When PbSrN$_{2}$ in I$\bar{4}$2d is calculated with revM06, the calculated band gap is 2.65 eV.
We ran MACE-MPA-0 (machine-learned potential) on MnLaBaO$_{4}$ in I4mm (remark: without LO-TO splitting) and found that its top optical phonon is 463 cm-1.
We ran HSE06 on Al$_{5}$Ti in R$\bar{3}$c and found that its calculated band gap is 0.00 eV.
We ran PBEsol on AcSCl in F$\bar{4}$3m (ε$_{biax}$ = -1% in the (111) plane) and found that its volume is 27.8 Å³/atom.